DFT results

[rSCAN] LaSc4InN6 [C2/m] (remark: doubtful: it includes the strain energy of another functional's geometry): E_f = -1.58 eV atom⁻¹
[PBEsol] lithium niobite [P3m1]: theoretical band gap = 0.00 eV
[SCAN] In6Ga2Te3Se5 [Pm], +2% biaxial strain in the (001) plane: theoretical band gap = 0.19 eV
[HSE06@PBE] Mg4GeHfO8 [P3m1]: theoretical smallest valence-to-conduction band gap at the same k-point = 5.240 eV